r²SCAN+rVV10 run on Re_2/1T-SnS₂ (monolayer), lowest form found, including any reaction with the surface (remark: it reacts with the surface, and a lower structure may well be missing) finished: smallest Re-Re separation within the cluster = 2.65 Å, nearest-neighbor distance to a surface S atom = 2.19 Å, qB(cluster) = 1.25 e, cluster net spin magnetic moment from Hirshfeld analysis = 1.4 μB, E_adh, frozen free-cluster reference (positive = bound) = 9.83 eV